| compound | case | functional | remark | result |
|---|---|---|---|---|
| low-density a-InGaZnO₄ model with ρ = 5.24 g·cm⁻³ | O atom (bonded to 1 Ga and 2 Zn at 1.82 to 1.88 Å), sample 1, generated by quenching, no defect introduced | r2SCAN | such values missed their lab check; a learned potential made the glass | ¹⁷O quadrupole coupling constant (C_Q) 4.76 MHz; asymmetry ηQ of the quadrupole coupling tensor 0.14 |
| amorphous indium gallium oxide with an atomic In:Ga ratio of 3:1 | O atom (bonded to 2 In and 1 Ga; 2.78 Å from the defect) at interstitial H (charge -1; as a hydroxyl; nearest metals In at 2.6 Å, In at 2.6 Å, In at 3.2 Å, Ga at 3.2 Å and In at 3.3 Å) | HSE06 on r2SCAN geometries | such values missed their lab check; a learned potential made the glass; it may ionize in a larger cell; metals trap two of the electrons, and in HSE06 such forms are almost never as stable as charge +1 | ¹⁷O quadrupole coupling constant (C_Q) 6.07 MHz |
| amorphous In-Ga-Zn oxide (In:Ga:Zn = 1:3:2) | O atom (bonded to 1 In and 2 Ga at 1.82 to 2.09 Å), defect-free, quenched sample 5 | r2SCAN | such values missed their lab check; a learned potential made the glass | ¹⁷O quadrupole coupling constant (C_Q) 6.07 MHz; asymmetry ηQ of the quadrupole coupling tensor 0.36 |
| amorphous Ga-Zn oxide (Ga:Zn = 5:1) | O atom (bonded to 3 Ga at 1.79 to 2.22 Å), defect-free, quenched sample 1 | HSE06 on r2SCAN geometries | such values missed their lab check; a learned potential made the glass | ¹⁷O quadrupole coupling constant (C_Q) -5.67 MHz |
| amorphous Ga-Zn oxide (Ga:Zn = 1:2) | O atom (bonded to 2 Ga; 3.91 Å from the defect) at interstitial H (charge +1; as a hydroxyl; nearest metals Ga at 2.4 Å, Zn at 2.5 Å, Zn at 2.5 Å, Zn at 2.6 Å and Zn at 2.8 Å) | LAK on r2SCAN geometries | such values missed their lab check; a learned potential made the glass; includes a lasting rearrangement of the glass; the sign means little, as η is near 1 | ¹⁷O quadrupole coupling constant (C_Q) 4.24 MHz |
| amorphous indium zinc oxide with an atomic In:Zn ratio of 1:5 | O atom (bonded to 4 Zn at 1.92 to 2.02 Å) (the lower in coupling of 2 such), sample 2, generated by quenching, no defect introduced | r2SCAN with semicore states | such values missed their lab check; a learned potential made the glass | ¹⁷O quadrupole coupling constant (C_Q) -2.59 MHz |
| amorphous In-Ga-Zn oxide (In:Ga:Zn = 3:1:2) | O atom (bonded to 3 In and 1 Zn; 2.57 Å from the defect) at interstitial H (charge +1; as a hydroxyl; nearest metals In at 2.6 Å, In at 2.6 Å, In at 2.7 Å, Ga at 2.8 Å and Ga at 2.9 Å) | r2SCAN | such values missed their lab check; a learned potential made the glass; the sign means little, as η is near 1 | ¹⁷O quadrupole coupling constant (C_Q) -2.66 MHz; asymmetry ηQ of the quadrupole coupling tensor 0.98 |